Calculations on C (Ia-3) with MACE-MPA-0 (machine-learned potential) yield a polycrystalline transverse sound velocity of 12.00 km/s and a Debye characteristic temperature from elastic data of 2202 K. Experimentally, C (diamond) has a Debye temperature of 2230 K (calorimetric, from low-temperature T^3 law). Experimentally, C (diamond, Fd-3m) has a transverse speed of sound of 12.3 km/s (derived from measured elastic constants).
Calculations on GaBPAs (R3m) with PBEsol yield a polycrystalline transverse sound velocity of 4.027 km/s and a Debye characteristic temperature from elastic data of 514.4 K.
With PBEsol, we obtain for Al4P2AsSb (Cm) a polycrystalline transverse sound velocity of 3.430 km/s and a Debye characteristic temperature from elastic data of 399.9 K.
With PBE, we obtain for WMoIrPt (Pmm2) a polycrystalline transverse sound velocity of 3.097 km/s and a Debye characteristic temperature from elastic data of 413.4 K.